First-principles data

the reactant complex of the gas-phase abstraction Al(CH3CH(CH3)O)(CH3)2 + CF3 → Al(CH3CH(CH2)O)(CH3)2 + CHF3 (total electron spin 1/2) was studied in PBE0-D3(BJ)//ωB97X-D3(BJ) (remark: not checked against measurements), where its relative enthalpy at 298 K (vs. separated reactants) equals -12.4 kJ mol⁻¹. the product complex of the gas-phase protolysis Ru(CH2CHCH2)2(cod) + HI → Ru(CH2CHCH2)(cod)I + CH3CHCH2 (singlet; cod: 1,5-cyclooctadiene) was studied in r2SCAN-D4//ωB97X-D3(BJ) (remark: not checked against measurements), where its relative enthalpy at 298 K (vs. separated reactants) equals -74.4 kJ mol⁻¹. Within ωB97M-V//ωB97X-D3(BJ), the reactant complex of the gas-phase abstraction MoH2(EtCp)2 + NH2 → MoH(EtCp)2 + NH3 (doublet) (remark: not checked against measurements) is found to have a relative enthalpy at 298 K (vs. separated reactants) of -15.0 kJ mol⁻¹. Within PBE0-D3(BJ)//ωB97X-D3(BJ), the post-reaction adduct of the vapor-phase protonolysis Sn(N(CH3)2)4 + CH3OH → Sn(N(CH3)2)3(CH3O) + HN(CH3)2 (singlet spin state) (remark: not checked against measurements) is found to have a relative enthalpy at 298 K (vs. separated reactants) of -62.4 kJ mol⁻¹. an intermediate of the gas-phase ligand exchange Ti(N(CH3)2)4 + SiH2Cl2 → TiH(N(CH3)2)3 + SiHCl2N(CH3)2 (singlet state, old and new bonds both present) was studied in r2SCAN-D4//ωB97X-D3(BJ) (remark: not checked against measurements), where its relative enthalpy at 298 K (vs. separated reactants) equals -10.9 kJ mol⁻¹. the product complex of the vapor-phase ligand redistribution Co(CH2CHCH2)(CO)3 + SiH(CH3)3 → CoH(CO)3 + Si(CH2CHCH2)(CH3)3 (singlet spin state) was studied in ωB97M-V//ωB97X-D3(BJ) (remark: not checked against measurements), where its relative enthalpy at 298 K (vs. separated reactants) equals -33.0 kJ mol⁻¹. the complex between the products RhI3 and HCl of the gas-phase RhClI2 + HI protolysis (singlet spin state) was studied in PBE0-D3(BJ)//ωB97X-D3(BJ) (remark: not checked against measurements; a ground state's spin is unsure), where its relative enthalpy at 298 K (vs. separated reactants) equals -96.2 kJ mol⁻¹. the product complex of the gas-phase ligand exchange WH2Cl4 + AlH3 → WH3Cl3 + AlH2Cl (singlet) was studied in PW6B95-D3(BJ)//ωB97X-D3(BJ) (remark: not checked against measurements), where its relative enthalpy at 298 K (vs. separated reactants) equals -231.6 kJ mol⁻¹. the association complex formed by ZrCl4 and In(CH3)3 in the gas phase before they exchange ligands to yield Zr(CH3)Cl3 and In(CH3)2Cl (singlet spin state) was studied in ωB97M-V//ωB97X-D3(BJ) (remark: not checked against measurements), where its relative enthalpy at 298 K (vs. separated reactants) equals -33.4 kJ mol⁻¹. the product complex of the gas-phase protolysis Ru(Me-amd)2(CO)2 + (CH3)2NNH2 → Ru(CH3N(CH3)NH)(Me-amd)(CO)2 + HMe-amd (singlet; HMe-amd: N,N'-dimethylacetamidine, Me-amd: N,N'-dimethylacetamidinate) was studied in PBE0-D3(BJ)//ωB97X-D3(BJ) (remark: not checked against measurements), where its relative enthalpy at 298 K (vs. separated reactants) equals -29.5 kJ mol⁻¹. the reactant complex (RC) of the protolysis Ru(NH2)F4(g) + NH3(g) → Ru(NH2)2F3(g) + HF(g) (total electron spin 1/2) was studied in PBE0-D3(BJ)//ωB97X-D3(BJ) (remark: not checked against measurements), where its relative enthalpy at 298 K (vs. separated reactants) equals -119.6 kJ mol⁻¹. the reactant complex (RC) of the protolysis Ti(OH)3F(g) + H2O(g) → Ti(OH)4(g) + HF(g) (singlet spin state) was studied in PW6B95-D3(BJ)//ωB97X-D3(BJ) (remark: not checked against measurements), where its relative enthalpy at 298 K (vs. separated reactants) equals -33.9 kJ mol⁻¹. Within ωB97M-V//ωB97X-D3(BJ), the reactant complex (RC) for RhF6 + HN(CH3)2 → Rh(N(CH3)2)F5 + HF (protolysis, gas phase) (spin multiplicity 4) (remark: not checked against measurements) is found to have a relative enthalpy at 298 K (vs. separated reactants) of -283.8 kJ mol⁻¹. Within PBE0-D3(BJ)//ωB97X-D3(BJ), the reactant complex of the gas-phase ligand exchange Rh(EtCp)(chd) + AlH3 → RhH(chd) + AlH2(EtCp) (singlet; chd: 1,3-cyclohexadiene) (remark: not checked against measurements) is found to have a relative enthalpy at 298 K (vs. separated reactants) of -54.4 kJ mol⁻¹. Within r2SCAN-D4//ωB97X-D3(BJ), an intermediate of the gas-phase ligand exchange Ir(acac)(cod) + AlI3 → Ir(cod)I + Al(acac)I2 (singlet, with both the old and the new bonds; acac: acetylacetonate, cod: 1,5-cyclooctadiene) (remark: not checked against measurements) is found to have a relative enthalpy at 298 K (vs. separated reactants) of -126.1 kJ mol⁻¹. Within PBE0-D3(BJ)//ωB97X-D3(BJ), the product complex of the vapor-phase ligand redistribution Sn(CH3)4 + AlCl3 → Sn(CH3)3Cl + Al(CH3)Cl2 (singlet spin state) (remark: not checked against measurements) is found to have a relative enthalpy at 298 K (vs. separated reactants) of -71.9 kJ mol⁻¹.